First-principles data

| formula | space group | case | theory | remark | result |
|---|---|---|---|---|---|
| HF adsorbed on amorphous SiO2 with 2.1 OSiMe3 and 2.1 OH per nm² | - | coverage 0.69 per nm², intact | RPBE-D3//r2SCAN+rVV10 | not checked against measurements; distant slab atoms move, so it may depend on the cell's size; one small patch, and a learned potential made the glass; the surface is metastable, as it has a lower form | adsorption energy, defined as E(adsorbate/surface) − E(surface) − E(free adsorbate) -0.43 eV |
| gas-phase dissociation Si(tBu)Cl2 → Si(tBu)Cl + Cl | - | - | PBE0-D3(BJ)//ωB97X-D3(BJ) | not checked against measurements | bond dissociation energy D_0 3.61 eV |
| Li2CdGe | Fm-3m | r2SCAN structure | HSE06 + Boltzmann transport with a constant relaxation time | the same calculation in r2SCAN missed its lab check on Hall coefficients for a constant mean free path; the lattice has imaginary phonons at 295 K in one or more functionals; the mean Hall coefficient's sign depends on the scattering that is assumed | ordinary Hall coefficient R_0 in the weak-field limit at 295 K (negative for electron-like carriers) -1.48 ×10⁻¹⁰ m³/C |
| TiSi2 | Fddd | (1 0 1) surface, axes: 4.8 × 8.3 × 8.5 Å | RPBE//rev-vdW-DF2 | not checked against measurements | surface energy σ 1.68 J/m^2 |
| MoO2Cl2* → MoOCl2* + O* on Mo(110) precovered with 10.7 O/nm² | - | 1.12 nm² cell | r2SCAN+rVV10//rev-vdW-DF2 | the same calculation in rev-vdW-DF2 missed its lab check on clean surfaces' barriers; the layer rearranges into a higher form than its reference, and a lower one may exist; an adsorbed state may be short-lived; it may split as it lands; the layer has a lower arrangement that the search missed; the barrier may be far too high, as the path may not begin at the reactant's lowest pose | intrinsic activation energy of the surface step, from the adsorbed reactant 0.90 eV |
| gaseous CCl | - | name: chloromethylidyne radical | ωB97M-V without VV10//ωB97X-D3(BJ) | - | dipole moment 1.52 D |
| gaseous Al(dmap)(CH3)2 | - | 10 Pa in 100 Pa of N2, dmap: 1-dimethylamino-2-propoxide | unimolecular rate theory on PBE0-D3(BJ) | the same calculation in ωB97M-V missed its lab check on main-group rates | lg(k/s⁻¹) at 100 °C, total for one-step unimolecular decomposition -19.3; lg(k/s⁻¹) at 200 °C, total for one-step unimolecular decomposition -12.5; lg(k/s⁻¹) at 300 °C, total for one-step unimolecular decomposition -7.9; lg(k/s⁻¹) at 400 °C, total for one-step unimolecular decomposition -4.2; temperature giving a total first-order rate constant of 0.01 s⁻¹ for one-step unimolecular decomposition 470 °C |
| fluorinated (110) face of rutile-phase SnO2 carrying 9.3 fluorine atoms per square nanometer | - | reaction Sn* + F* + SiCl4(g) → SnCl* + SiFCl3(g) at a top Sn atom (originally bonded to 5 O and 1 F), 1.29 nm² cell | RPBE//r2SCAN+rVV10 | not checked against measurements; sensitive to the slab's thickness | reaction energy of the ligand's uptake -0.54 eV |
| fragmentation of surface-bound Al(N(CH3)2)Br into AlBr and N(CH3)2 adsorbates on the aluminum-terminated (110) facet of Al3Ta | - | - | rev-vdW-DF2 | this method puts whole depositions too far uphill; the surface itself rearranges | energy change of the surface reaction, each species adsorbed on its own 0.64 eV |
| the gas-phase dissociation HfCp2(OH)2 → HfCp(OH)2 + Cp | - | - | PBE0-D3(BJ)//ωB97X-D3(BJ) | not checked against measurements | bond dissociation energy D_0 3.58 eV |
| otherwise clean Si(001)-2×1, strained by −1.5% in its plane | - | reaction SiH2* → SiH* + H* (decomposition of an adsorbed fragment; the group's H moves to a surface Si atom that is bonded to its site) bridging neighbouring atoms of two dimers in one row (Si and Si), 2.29 nm² cell | RPBE//r2SCAN+rVV10 | r2SCAN+rVV10 missed its lab check on barriers; a spin crossing wasn't calculated; a state with two lone dangling bonds may have a lower, spin-polarized form | reaction barrier 0.81 eV |
| Cr3Si-type Zr3Hg | - | r2SCAN structure | HSE06 | - | areal ballistic conductance for transport normal to the (001) plane 0.420 ×10¹⁵ S/m²; areal ballistic conductance for transport normal to the (110) plane 0.433 ×10¹⁵ S/m²; areal ballistic conductance for transport normal to the (111) plane 0.431 ×10¹⁵ S/m² |
| aqueous oxidation of the Si-Si bond of SiH2(OH)-SiH2BH3⁻ (a cluster model of boron-doped silicon) by peracetic acid | - | 3 further explicit waters, etchant at 1 mol/L, multistep oxidation | r2SCAN-D4/SMD//B3LYP-D4 | this method missed its lab check | complexation free energy at 25 °C (reactant complex minus separated reactants) 17.0 kJ/mol; ΔG‡(TS1) vs. separated reactants (Si–O formation, 25 °C) 82.6 kJ/mol; free energy ΔG of the reaction intermediate referenced to infinitely separated reactants (adduct, 25 °C) 40.5 kJ/mol; Gibbs energy of the second transition state relative to the separated reactants (2 Si-O bonds form, Si-Si breaks and O-O breaks, 25 °C) 51.8 kJ/mol; G_rel of the product complex (25 °C, reference: infinitely separated reactants) -504.5 kJ/mol |
| second intermediate along the pathway by which HF breaks the Si–O bond of SiF3-OSi(OH)2F (a cluster representing SiO2) in water | - | 3 further explicit waters, etchant at 1 mol/L, associative path; at this point: adduct | B3LYP-D4/C-PCM | - | length of the Si–O bond to the leaving group 1.708 Å |
| formation of [MoO3(H3SiO4)]⁻ from [MoO2(H3SiO4)(OH)(H2O)2] in aqueous solution with release of 2 H2O and one H⁺ | - | ligand, in any protonation state: silicate | r2SCAN-D4/SMD//B3LYP-D4 with 12 explicit outer waters | the same calculation in ωB97M-V/SMD missed its lab check; the method's mean absolute error on like measurements is 2.6 log units | pK_a at 25 °C 0.4 |
| gaseous IrF5⁻ | - | doublet, anion of: iridium pentafluoride | ωB97X-D3(BJ) | - | zero-point energy 0.274 eV; smallest harmonic wavenumber 102 cm^-1; highest harmonic frequency ω_max 670 cm^-1 |
| surface-bound WOF4 on silicon-terminated tetragonal WSi2(112) | - | - | optB88-vdW//rev-vdW-DF2 | the same calculation in rev-vdW-DF2 missed its lab check on binding energies | G_ads (harmonic), 10 Pa, 200 °C 0.54 eV; G_ads (harmonic), 10 Pa, 300 °C 0.78 eV; G_ads (harmonic), 10 Pa, 400 °C 1.02 eV |
| c-In2O3 | - | Ag_i | G0W0 from r2SCAN + r2SCAN relaxation energies | a lower state may be missing; less sure for a partly filled d or f shell; the host's gap may be too narrow; not converged with the cell's size; not checked against measurements | ε(2+/1+) − E_v 0.68 eV |
| clean (100) surface of TiN | - | reaction Mo(cht)(CO)3 → C10H7MoO3* + H* (by C-H scission, on the surface's metal atoms; Mo(cht)(CO)3 = tricarbonyl(cycloheptatriene)molybdenum), 1.16 nm² cell | RPBE//r2SCAN+rVV10 | r2SCAN+rVV10 missed its lab check on barriers; the adsorbed molecule has a nearly broken bond | activation barrier relative to the adsorbed state 1.21 eV |
| a-GeO2 | - | reaction Ge-O + HF → Ge-F + H-O of one molecule with one Ge-O bond, at one 1.76 Å bond picked as typical, with the attacked Ge bonded to O at 1.74, O at 1.76, O at 1.76 and O at 1.77 Å, and the leaving O to 2 Ge at an angle of 126° to the bond | r2SCAN on r2SCAN+rVV10 geometries | the same calculation in r2SCAN+rVV10 missed its lab check on reaction energies; a learned potential made the glass; the attacked bond doesn't fully break | ΔE_rxn (vs. free molecule + empty glass, negative = favourable) 0.07 eV |
| clean Ru(0001) | - | reaction Ru(tmm)(CO)3 → Ru(tmm)(CO)2* + CO* (Ru(tmm)(CO)3 = tricarbonyl(trimethylenemethane)ruthenium) at a full inhibitor layer of pivalic acid (bound by tBuCOOH → C5H9O2* + ½ H2; 3.8 per nm²), less one molecule per cell,, 1.57 nm² cell | r2SCAN+rVV10 | the inhibitors move aside, over an unknown barrier | atoms-in-molecules (AIM) charge of the reacting C atom at the transition state 0.66 e |
| bare NiAl (110) substrate | - | C atom (bonded to 2 H, N and C; one of 2 alike) of intact adsorbed SiH3(NEt2), coverage 1.08 per nm² | RPBE ΔSCF on r2SCAN+rVV10 geometries | not checked against measurements; the hole is probably overscreened in this small cell | core-level C 1s binding-energy shift (relative to C bonded to 2 H, N and C in gaseous SiH3(NEt2), after adding the adsorbate-free surface's work function) -0.84 eV |
| amorphous InGaZnO4 generated with a cooling rate of 270 K/ps | - | O atom (bonded to 2 In, 1 Ga and 1 Zn; 3.41 Å from the defect) at interstitial H (charge +1; as a hydroxyl; nearest metals In at 2.4 Å, In at 2.6 Å, Zn at 2.8 Å, Zn at 2.8 Å and Ga at 2.8 Å) | r²SCAN | not checked against measurements; a learned potential made the glass; without the cell's charged background, about 0.2 eV higher per unit of positive charge; with the core hole its sign may differ | O 1s XPS binding energy shift (initial-state approximation) referenced to the mean of all O sites in the defect-free film -0.11 eV; O 1s binding energy shift in the initial-state approximation, relative to the same atom without the defect 0.15 eV |
| polar orthorhombic (Pca21) ZrO2 with In on 12.5% of the cation sites and Ta on 12.5% of the cation sites | - | stress-free, one quasi-random Zr24In4Ta4O64 cell, single domain, axis 1 the long one and 3 along the polarization as counted from fluorite | r²SCAN | not checked against measurements | elastic modulus C44 82 GPa; elastic modulus C55 72 GPa; elastic modulus C66 111 GPa |